Simulation summary

Crystal  Symmetry  Case  Method  Remark  Result
GaAlB<sub>3</sub>N<sub>5</sub>  R3m, rhombohedral  -  DFT (PBEsol)  -  directionally averaged hole effective mass (harmonic mean) 0.972 m_0; shear modulus (VRH average) 163.4 GPa; VRH-averaged elastic modulus E 407.9 GPa; elastic tensor component C<sub>11</sub> 486.1 GPa; elastic tensor component C<sub>12</sub> 165.7 GPa
Zn<sub>3</sub>S<sub>2</sub>Se  R3m, rhombohedral  -  DFT (PBEsol)  -  average volume per atom 20.2 Å^3/atom
Pb<sub>2</sub>Sn<sub>2</sub>S<sub>3</sub>Se  R-3m, rhombohedral  uniaxial strain ∥ [0001]: -4.5%  DFT-LDA  -  average volume per atom 24.4 Å^3/atom
Mg<sub>2</sub>Zn<sub>3</sub>S<sub>4</sub>Se  I-4m2, tetragonal  -  r2SCAN+D4  without LO-TO splitting  top zone-centre optical mode 406 cm-1